Computed values

Ga dangling bond (backed by three As) with added OH near the interface of HfO2 on GaAs(110), 0.9 Å inside GaAs from its lower (110) interface with HfO2 (interface 2)
functional: HISS
remark: one site in one model; shallow levels aren't counted; a lower structure may be missing; the passivant also bonds to other atoms
stable charge from the valence band maximum to the conduction band minimum of GaAs: 0.00 e